Computed values

Q: What does HSE06 on r²SCAN geometries give for an H atom (neighbours Zn at 1.74 Å (which has 3 O), In at 2.07 Å (4 O), In at 2.09 Å (5 O); nearest O at 2.66 and 2.77 Å) at an O vacancy holding one H (charge +1; as H on metal; the missing O was bonded to 2 In and 1 Zn; nearest metals Zn at 1.8 Å, In at 2.1 Å, In at 2.1 Å, Ga at 3.3 Å and Zn at 3.5 Å) in a-InGaZnO4 (cooling rate 3 K/ps) (remark: such values missed their lab check, which had only other elements; a learned potential made the glass; the sign means little, as η is near 1)?
A: The quadrupole coupling C_Q of ²H is -0.039 MHz and the field-gradient asymmetry η is 0.96.

Q: What does ωB97M-V/C-PCM//B3LYP-D4 give for the Si(OH)-NH + HF reaction (aq, Si–N cleavage, corner site of the Si4(NH)6 cage model of silicon nitride, other corners bearing H) (3 additional explicit water molecules, 1 M etchant, associative mechanism) (remark: this method missed its lab check; ωB97M-V's Si-N barriers are far below those from measured etch rates)?
A: The Gibbs energy barrier at 25 °C (largest rise from the reactants or any minimum reached first) is 23.0 kJ/mol and the log10 of the Eyring rate per bond in s⁻¹ (25 °C, 1 mol/L of etchant) is 8.8.

Task: estimate the B2GP-PLYP-D3(BJ)//ωB97X-D3(BJ) result for the gas-phase dissociative ionization e⁻ + Si(iPr)Cl2 → SiCl2⁺ + iPr + 2 e⁻ (remark: not checked against measurements).
Answer: thermochemical threshold energy at 0 K 11.28 eV

Task: estimate the LAK on r²SCAN geometries result for a hydroxyl's O at an O vacancy holding two H (charge +2) in amorphous phase of In-Ga-Zn-O with 4:2:3 cation stoichiometry (remark: such values missed their lab check; a learned potential made the glass).
Answer: size of the quadrupole coupling C_Q of ¹⁷O (mean over 6 sites) 5.47 MHz, size of the quadrupole coupling C_Q of ¹⁷O (lowest of 6 sites) 2.73 MHz, size of the quadrupole coupling C_Q of ¹⁷O (highest of 6 sites) 6.85 MHz and scatter (1σ) of the size of the quadrupole coupling C_Q of ¹⁷O (over 6 sites) 1.57 MHz

Task: estimate the scalar-relativistic ωB97M-V result for the H–Br pair (neutral atoms, isolated) (lowest-energy state found, with respect to the isolated atoms) (remark: not checked against measurements).
Answer: interaction energy (0.25 Å apart) 447.9 eV, interaction energy (0.3 Å apart) 295.4 eV, interaction energy (0.35 Å apart) 205.7 eV, interaction energy (0.4 Å apart) 149.3 eV, interaction energy (0.45 Å apart) 111.1 eV and interaction energy (0.5 Å apart) 83.80 eV

Q: What does PBE0-D3(BJ)//ωB97X-D3(BJ) give for the gas-phase dissociative electron attachment e⁻ + InH2(OEt) → InH(OEt)⁻ + H (remark: not checked against measurements)?
A: The thermochemical threshold energy at 0 K is 1.02 eV.

Task: estimate the r²SCAN+rVV10 on r²SCAN geometries result for the recoil ejection of O from the surface of α-quartz SiO2(0001) with 9.7 F per nm² (kick along the outward normal to the O atom, which has 2 O-Si bonds to the surface and lies 1.87 Å below the highest atom, 1.44 nm² cell at 0 K) (remark: not checked against measurements).
Answer: frozen-atom removal energy (to take neutral O far away with every atom frozen) 9.58 eV

Q: What does ωB97X-D3(BJ) give for gaseous Ru(CO)2(CNMe)⁻ (doublet, anion of: dicarbonyl(methyl isocyanide)ruthenium)?
A: The shortest Ru-C distance (center to ligand) is 1.839 Å, the longest Ru-C distance (center to ligand) is 1.878 Å, the smallest C-Ru-C angle is 97 degrees and the largest C-Ru-C angle is 125 degrees.